DFT results

1. LaIr (space group P63/mmc): vdW-DF-cx (remark: doubtful: it includes the strain energy of another functional's geometry) formation energy -0.6 eV/atom
2. hafnium iridium aluminum silicide Hf$_{3}$IrAl$_{3}$Si$_{2}$ (space group No. 189): HSE06 theoretical band gap 0.0 eV
3. vanadium tungsten tantalum carbide VWTaC$_{3}$ (space group No. 156), chromium-on-vanadium substitution, site fraction 1/4: WC density of states within about 0.4 eV of the Fermi level 0.490 states/eV per atom, spin polarisation near the Fermi level 2.61 %, net spin moment of the cell 1.344 μB, largest spin moment on one atom 1.719 μB
4. intermetallic MgLaCu$_{2}$Ga$_{2}$ (space group No. 164), (11$\bar{2}$0) slab, 8.5 Å thick: HISS density of states within about 0.2 eV of the Fermi level 0.583 states/eV per atom
5. tantalum molybdenum oxide Ta$_{2}$MoO$_{6}$ (space group No. 136), (001) slab, 8.5 Å thick: HSE06 (remark: doubtful: it includes the strain energy of another functional's geometry) surface energy 2.6 J/m2
6. strontium arsenide Sr$_{5}$As$_{3}$ (space group No. 193), barium-on-strontium substitution (3-fold site), site fraction 1/20: v2-sregTM density of states within about 0.4 eV of the Fermi level 0.268 states/eV per atom
7. intermetallic ZrPdSn (space group No. 62), (010) slab, 9.0 Å thick: r2SCAN density of states within about 0.2 eV of the Fermi level 0.763 states/eV per atom
8. TaRu2In (space group P4/mmm), Ge substituting for In, 1 in 8: MACE-MPA-0+D3(BJ) (machine-learned potential) substitution energy -0.1 eV
9. GaNbO4 (space group Pnc2), (010) surface, 4.7 Å film: HSE06 surface energy 1.0 J/m2
10. intermetallic TiNb$_{10}$ (space group No. 12), (001) slab, 18.5 Å thick: r2SCAN+D3(BJ)-ATM work function 3.7 eV
11. silver nickel oxide AgNiO$_{2}$, (001) film, ≈7-Å-thick layer with the outermost Ag substituted by Au, indices in the ordered crystal's lattice basis: HSEsol theoretical band gap 0.0 eV
12. intermetallic CoAuSn$_{6}$ (space group No. 148): PET-OMat-S (machine-learned potential) elastic constant C44 23.01 GPa, Poisson's ratio (Hill average) 0.372, longitudinal speed of sound in a polycrystal 3.089 km/s, transverse speed of sound in a polycrystal 1.396 km/s, elastic Debye temperature 160.7 K